DFT results

formula  symmetry  system  theory  remark  E<sub>form</sub> [eV]
Hf<sub>3</sub>TaSe<sub>8</sub>  P-3m1, No. 164  neutral V<sub>Se</sub> (site 3 of 4), 36-atom supercell, referenced to the pure elements  HSE06+D3(BJ)  doubtful: it includes the strain energy of another functional's geometry  4.51
Al<sub>5</sub>P<sub>2</sub>AsSb<sub>2</sub>  Cm, No. 8  neutral V<sub>P</sub> (site 1 of 2), 30-atom supercell, referenced to the pure elements  SCAN+rVV10  doubtful: it includes the strain energy of another functional's geometry  4.03